| Compound | Case | Method | Remark | ΔE_seg,FS from substitutional bulk Cu, minimum-energy site on either fracture surface, negative if bound [eV] |
|---|---|---|---|---|
| Mn at the [-111] Σ13 (431) symmetric tilt grain boundary in fcc Cu | 0.98 nm² per solute atom | DFT-r2SCAN | not checked against measurements | -0.19 |